Calculated properties

1. AlCu3Ga2Te6 (P31m, trigonal): PET-OMat-S (machine-learned potential) Hill shear modulus 18.46 GPa, Hill-averaged Young's modulus 48.76 GPa, maximum phonon frequency at Γ (simulation cell) 323.3 cm^-1, CuGaTe2–CuAlTe2 mixing energy (P3m1 endmembers as reference) -1.797 meV atom⁻¹, ν_VRH 0.321, longitudinal wave velocity of the polycrystalline aggregate 3.574 km/s
2. SnZr4 (Imma, orthorhombic): PET-OMat-S (machine-learned potential) Hill shear modulus 31.35 GPa, Hill-averaged Young's modulus 84.54 GPa, ν_VRH 0.348
3. TiMo3N4 (P3m1): SevenNet-l3i5 (machine-learned potential) Hill shear modulus 95.70 GPa, Hill-averaged Young's modulus 258.8 GPa, elastic stiffness constant C11 415.9 GPa, elastic stiffness constant C12 226.6 GPa, elastic stiffness constant C13 187.0 GPa, elastic stiffness constant C33 609.6 GPa
4. CaMg6Zn6 (P6/mmm): PET-OMAD-S (machine-learned potential) Hill shear modulus 28.36 GPa, Hill-averaged Young's modulus 71.75 GPa, elastic stiffness constant C11 94.08 GPa, elastic stiffness constant C12 37.08 GPa, elastic stiffness constant C13 22.23 GPa, elastic stiffness constant C33 106.8 GPa
5. Fe2Co3Ge (P-3m1): PET-OMat-S (machine-learned potential) Hill shear modulus 71.59 GPa, Hill-averaged Young's modulus 188.0 GPa, elastic stiffness constant C11 294.7 GPa, elastic stiffness constant C12 118.2 GPa, elastic stiffness constant C13 92.28 GPa, elastic stiffness constant C33 316.6 GPa
6. Co2NiIr2Al5 (Cm): MACE-MPA-0 (machine-learned potential) Hill shear modulus 91.43 GPa, Hill-averaged Young's modulus 238.5 GPa, maximum phonon frequency at Γ (simulation cell) 346.2 cm^-1, Co2Ni3Al5–Co2Ir3Al5 mixing energy (C2/m endmembers as reference) 4.647 meV atom⁻¹, ν_VRH 0.304, longitudinal wave velocity of the polycrystalline aggregate 5.973 km/s
7. CaGa3Ir (I4mm, tetragonal): PET-MAD-S 1.6 (machine-learned potential) Hill shear modulus 20.48 GPa, Hill-averaged Young's modulus 56.06 GPa, elastic stiffness constant C11 92.38 GPa, elastic stiffness constant C12 43.48 GPa, elastic stiffness constant C13 72.61 GPa, elastic stiffness constant C33 111.9 GPa
8. AgCu7 (P-6m2, hexagonal): EAM (force field) Hill shear modulus 40.44 GPa, Hill-averaged Young's modulus 110.4 GPa, maximum phonon frequency at Γ (simulation cell) 249.1 cm^-1, mixing energy relative to Ag and Cu in the P63/mmc structure 52.10 meV atom⁻¹, ν_VRH 0.365, longitudinal wave velocity of the polycrystalline aggregate 4.569 km/s
9. Co6CuNi7 (P3m1, trigonal): PET-OMat-S (machine-learned potential) Hill shear modulus 86.59 GPa, Hill-averaged Young's modulus 224.1 GPa, elastic stiffness constant C11 315.8 GPa, elastic stiffness constant C12 131.7 GPa, elastic stiffness constant C13 98.29 GPa, elastic stiffness constant C33 345.2 GPa
10. As3Hf4Mg4Sb (Amm2, orthorhombic): PET-OMat-S (machine-learned potential) Hill shear modulus 30.52 GPa, Hill-averaged Young's modulus 79.85 GPa, maximum phonon frequency at Γ (simulation cell) 299.8 cm^-1, MgHfSb–MgHfAs mixing energy (I4/mmm endmembers as reference) 15.73 meV atom⁻¹, ν_VRH 0.308, longitudinal wave velocity of the polycrystalline aggregate 3.807 km/s
11. BiN2SbSr6 (Fm-3m, cubic): PET-MAD-S 1.6 (machine-learned potential) Hill shear modulus 37.38 GPa, Hill-averaged Young's modulus 89.07 GPa, maximum phonon frequency at Γ (simulation cell) 385.9 cm^-1, Sr3NBi–Sr3NSb mixing energy (Pm-3m endmembers as reference) 0.567 meV atom⁻¹, ν_VRH 0.191, longitudinal wave velocity of the polycrystalline aggregate 4.328 km/s
12. Au4Cu5Pt (P4/mmm, tetragonal): EAM (force field) Hill shear modulus 40.20 GPa, Hill-averaged Young's modulus 110.0 GPa, elastic stiffness constant C11 217.9 GPa, elastic stiffness constant C12 96.98 GPa, elastic stiffness constant C13 124.1 GPa, elastic stiffness constant C33 142.7 GPa
13. ZrGeSSe3 (Cmc21): PET-OMat-S+D3(BJ) (machine-learned potential) Hill shear modulus 20.45 GPa, Hill-averaged Young's modulus 50.49 GPa, ν_VRH 0.235
14. Al4Fe4Ga4Sc (I4/mmm, tetragonal): DFT-r2SCAN (remark: doubtful) Hill shear modulus 79.31 GPa, Hill-averaged Young's modulus 190.4 GPa, elastic stiffness constant C11 248.8 GPa, elastic stiffness constant C12 45.29 GPa, elastic stiffness constant C13 38.13 GPa, elastic stiffness constant C33 215.3 GPa
15. AsK2Pb2Sb (P3m1, trigonal): MACE-MPA-0 (machine-learned potential) Hill shear modulus 8.25 GPa, Hill-averaged Young's modulus 21.56 GPa, elastic stiffness constant C11 29.27 GPa, elastic stiffness constant C12 13.60 GPa, elastic stiffness constant C13 13.43 GPa, elastic stiffness constant C33 27.87 GPa
16. S2SnZn (P63mc, hexagonal): vdW-DF-cx Hill shear modulus 18.03 GPa, Hill-averaged Young's modulus 48.39 GPa, elastic stiffness constant C11 71.31 GPa, elastic stiffness constant C12 39.23 GPa